DFT results

Calculations on Br_Se (site 3 of 4) in VSSe (space group P3m1, trigonal) (x_Br = 8.33%) with PBE+D3(BJ) yield an a of 3.211 angstrom, a c-axis lattice parameter of 24.02 angstrom, a mean dopant–neighbour distance over the 3 closest atoms of 2.535 angstrom and a ΔV/V (per-atom volumes) of 0.375 %.